Calculated properties

1. CdI2-type GeI2, carriers: electrons: a model fitted to full electron-phonon transport (PBEsol, on bands fitted to HSE06's, with spin-orbit coupling) peak directionally averaged thermoelectric power factor for electrons, predicted by a model fit to full matrix elements 4.0 μW/(cm K²)
2. 1T-ZrS2: a model fitted to full electron-phonon transport (PBEsol, on bands fitted to HSE06's) peak directionally averaged thermoelectric power factor for electrons, predicted by a model fit to full matrix elements 9.5 μW/(cm K²)
3. tetragonal Zn2GeSe4 (I-42m): a model fitted to full electron-phonon transport (PBEsol, on bands fitted to HSE06's) peak directionally averaged thermoelectric power factor for electrons, predicted by a model fit to full matrix elements 5.6 μW/(cm K²)
4. tetragonal ScInN2 (P-4m2): a model fitted to full electron-phonon transport (PBEsol, on bands fitted to HSE06's) peak directionally averaged thermoelectric power factor for electrons, predicted by a model fit to full matrix elements 14 μW/(cm K²)
5. orthorhombic perovskite NdInO3: a model fitted to full electron-phonon transport (PBEsol, on bands fitted to HSE06's) peak directionally averaged thermoelectric power factor for electrons, predicted by a model fit to full matrix elements 2.4 μW/(cm K²)
6. tetragonal Ga2SiTe (P-4m2), carriers: electrons: a model fitted to full electron-phonon transport (PBEsol, on bands fitted to HSE06's, with spin-orbit coupling) peak directionally averaged thermoelectric power factor for electrons, predicted by a model fit to full matrix elements 13 μW/(cm K²)
7. orthorhombic BaCaGa4O8 (Imm2): a model fitted to full electron-phonon transport (PBEsol, on bands fitted to HSE06's) peak directionally averaged thermoelectric power factor for electrons, predicted by a model fit to full matrix elements 1.7 μW/(cm K²)
8. chalcopyrite MgSnAs2: a model fitted to full electron-phonon transport (PBEsol, on bands fitted to HSE06's, with spin-orbit coupling) peak directionally averaged thermoelectric power factor for electrons, predicted by a model fit to full matrix elements 17 μW/(cm K²)